Simulation summary

* Ta_Ni in a-Ni50Zr50, site average: RPBE on r2SCAN geometries (remark: not checked against measurements; a learned potential made the glass; only 1 site gave a value; sites were chosen for an easy hop of the host's atom) dopant–vacancy pair binding energy, adjacent Ni vacancy, positive if attractive -0.12 eV, energy barrier for hopping into an adjacent Ni vacancy 0.36 eV